Calculated properties

Q: What does r²SCAN shifted to the HSE06 gap give for orthorhombic CsRbGa2As2O7 [Imm2]?
A: The RI (long-wavelength limit) is 1.71, the electronic contribution to the dielectric constant is 2.91, the 589 nm refractive index is 1.73, the static electronic birefringence is 0.039, the Δn at 589 nm is 0.044 and the V-number is 35.

Task: estimate the r²SCAN shifted to the HSE06 gap result for tetragonal ordered Hg0.5Zn0.5S [I-42d].
Answer: RI (long-wavelength limit) 2.55, electronic contribution to the dielectric constant 6.49, 589 nm refractive index 2.78, static electronic birefringence 0.051, Δn at 589 nm 0.086 and photon energy at which the direct absorption coefficient reaches 1 μm⁻¹ 1.68 eV

Task: estimate the r²SCAN+rVV10 shifted to the HSE06 gap result for triclinic C17H16BrNO3S [P-1].
Answer: RI (long-wavelength limit) 1.77, electronic contribution to the dielectric constant 3.15, 589 nm refractive index 1.82, static electronic birefringence 0.142, Δn at 589 nm 0.159 and V-number 24

Q: What does r²SCAN shifted to the HSE06 gap give for triclinic Cs(H2SeO3)(HSeO3) [P1]?
A: The RI (long-wavelength limit) is 1.72, the electronic contribution to the dielectric constant is 2.95, the 589 nm refractive index is 1.74, the static electronic birefringence is 0.069, the Δn at 589 nm is 0.075 and the V-number is 43.

Q: What does r²SCAN+U+rVV10 shifted to the HSE06 gap give for CsScVBr6 [P312]?
A: The RI (long-wavelength limit) is 1.78, the electronic contribution to the dielectric constant is 3.16, the 589 nm refractive index is 1.82, the static electronic birefringence is 0.022, the Δn at 589 nm is 0.032 and the V-number is 22.

Q: What does r²SCAN shifted to the HSE06 gap give for KVO2(IO3)2 [P21/c]?
A: The RI (long-wavelength limit) is 1.97, the electronic contribution to the dielectric constant is 3.87, the 589 nm refractive index is 2.02, the static electronic birefringence is 0.064, the Δn at 589 nm is 0.069 and the V-number is 24.

Task: estimate the r²SCAN shifted to the HSE06 gap result for CaZn3Sn4O12 [Im-3].
Answer: RI (long-wavelength limit) 1.96, electronic contribution to the dielectric constant 3.86, 589 nm refractive index 2.01, V-number 31, photon energy at which the direct absorption coefficient reaches 1 μm⁻¹ 3.97 eV and calculated excess of the optical onset over the energy gap 0.82 eV

Q: What does r²SCAN shifted to the HSE06 gap give for cubic Ca6PtO8 [Fm-3m]?
A: The RI (long-wavelength limit) is 1.91, the electronic contribution to the dielectric constant is 3.66, the 589 nm refractive index is 1.95, the V-number is 31, the photon energy at which the direct absorption coefficient reaches 1 μm⁻¹ is 4.14 eV and the calculated excess of the optical onset over the energy gap is 0.55 eV.

Q: What does r²SCAN+rVV10 shifted to the HSE06 gap give for cubic (H3O)SbF6 [I2_13]?
A: The RI (long-wavelength limit) is 1.42, the electronic contribution to the dielectric constant is 2.02, the 589 nm refractive index is 1.43, the V-number is 90, the photon energy at which the direct absorption coefficient reaches 1 μm⁻¹ is 7.80 eV and the calculated excess of the optical onset over the energy gap is 0.35 eV.

Task: estimate the r²SCAN shifted to the HSE06 gap result for tetragonal Cs2Pd4U6S17 [P4/mnc].
Answer: RI (long-wavelength limit) 2.75, electronic contribution to the dielectric constant 7.57, 589 nm refractive index 3.45, static electronic birefringence 0.090, Δn at 589 nm 0.211 and photon energy at which the direct absorption coefficient reaches 1 μm⁻¹ 1.78 eV

Q: What does r²SCAN+rVV10 shifted to the HSE06 gap give for Rb2IF [P4/nmm]?
A: The RI (long-wavelength limit) is 1.64, the electronic contribution to the dielectric constant is 2.68, the 589 nm refractive index is 1.66, the static electronic birefringence is 0.012, the Δn at 589 nm is 0.014 and the V-number is 33.

Q: What does r²SCAN+rVV10 shifted to the HSE06 gap give for monoclinic C17H13N [C2/c]?
A: The RI (long-wavelength limit) is 1.86, the electronic contribution to the dielectric constant is 3.47, the 589 nm refractive index is 1.93, the static electronic birefringence is 0.471, the Δn at 589 nm is 0.554 and the V-number is 16.

Q: What does r²SCAN shifted to the HSE06 gap give for orthorhombic AgMgF3 [Pnma]?
A: The RI (long-wavelength limit) is 1.57, the electronic contribution to the dielectric constant is 2.46, the 589 nm refractive index is 1.58, the static electronic birefringence is 0.002, the Δn at 589 nm is 0.002 and the V-number is 64.

Q: What does r²SCAN+rVV10 shifted to the HSE06 gap give for trigonal TlErMgBr6 [P-31c]?
A: The RI (long-wavelength limit) is 1.89, the electronic contribution to the dielectric constant is 3.59, the 589 nm refractive index is 1.95, the static electronic birefringence is 0.000, the Δn at 589 nm is 0.001 and the V-number is 24.

Q: What does r²SCAN+rVV10 shifted to the HSE06 gap give for K2InPuBr6 [P21/c]?
A: The RI (long-wavelength limit) is 1.83, the electronic contribution to the dielectric constant is 3.37, the 589 nm refractive index is 1.89, the static electronic birefringence is 0.025, the Δn at 589 nm is 0.028 and the photon energy at which the direct absorption coefficient reaches 1 μm⁻¹ is 2.84 eV.

Q: What does r²SCAN+rVV10 shifted to the HSE06 gap give for NH4H2PO3 [P21/c]?
A: The RI (long-wavelength limit) is 1.55, the electronic contribution to the dielectric constant is 2.40, the 589 nm refractive index is 1.56, the static electronic birefringence is 0.044, the Δn at 589 nm is 0.045 and the V-number is 74.

Q: What does r²SCAN+rVV10 shifted to the HSE06 gap give for K3PaPu3Se8 [R-3m]?
A: The RI (long-wavelength limit) is 2.29, the electronic contribution to the dielectric constant is 5.23, the 589 nm refractive index is 2.56, the static electronic birefringence is 0.327, the Δn at 589 nm is 0.604 and the photon energy at which the direct absorption coefficient reaches 1 μm⁻¹ is 1.87 eV.

Task: estimate the r²SCAN+U shifted to the HSE06 gap result for trigonal lithium hexafluoromanganate(IV) [P-3m1].
Answer: RI (long-wavelength limit) 1.61, electronic contribution to the dielectric constant 2.59, 589 nm refractive index 1.64, static electronic birefringence 0.027, Δn at 589 nm 0.029 and V-number 35

Task: estimate the r²SCAN shifted to the HSE06 gap result for rhombohedral CuAlF6 [R-3].
Answer: RI (long-wavelength limit) 1.65, electronic contribution to the dielectric constant 2.72, 589 nm refractive index 1.71, static electronic birefringence 0.018, Δn at 589 nm 0.023 and V-number 14

Task: estimate the r²SCAN+rVV10 shifted to the HSE06 gap result for triclinic C16H15ClN2O [P-1].
Answer: RI (long-wavelength limit) 1.90, electronic contribution to the dielectric constant 3.62, 589 nm refractive index 2.12, static electronic birefringence 0.694, Δn at 589 nm 1.144 and photon energy at which the direct absorption coefficient reaches 1 μm⁻¹ 2.51 eV

Task: estimate the r²SCAN+rVV10 shifted to the HSE06 gap result for orthorhombic RbCuUTe3 [Cmcm].
Answer: RI (long-wavelength limit) 2.66, electronic contribution to the dielectric constant 7.05, 589 nm refractive index 3.41, static electronic birefringence 0.396, Δn at 589 nm 1.507 and photon energy at which the direct absorption coefficient reaches 1 μm⁻¹ 2.02 eV

Q: What does r²SCAN+rVV10 shifted to the HSE06 gap give for rhombohedral platinum dibromide [R-3m]?
A: The RI (long-wavelength limit) is 2.40, the electronic contribution to the dielectric constant is 5.77, the 589 nm refractive index is 2.59, the static electronic birefringence is 0.018, the Δn at 589 nm is 0.026 and the photon energy at which the direct absorption coefficient reaches 1 μm⁻¹ is 2.84 eV.

Q: What does r²SCAN+rVV10 shifted to the HSE06 gap give for monoclinic LaYIn2Se4 [P2/m]?
A: The RI (long-wavelength limit) is 2.88, the electronic contribution to the dielectric constant is 8.27, the 589 nm refractive index is 3.31, the static electronic birefringence is 0.134, the Δn at 589 nm is 0.302 and the photon energy at which the direct absorption coefficient reaches 1 μm⁻¹ is 2.04 eV.

As measured, Cr2O3 (R-3c) has a refractive index of 2.5 (at 589.3 nm, 293 K) and an electronic permittivity of 6.5 (square of refractive index).
Task: estimate the r²SCAN+U shifted to the HSE06 gap result for eskolaite (chromium(III) oxide).
Answer: RI (long-wavelength limit) 2.26, electronic contribution to the dielectric constant 5.11, 589 nm refractive index 2.33, static electronic birefringence 0.029, Δn at 589 nm 0.036 and V-number 25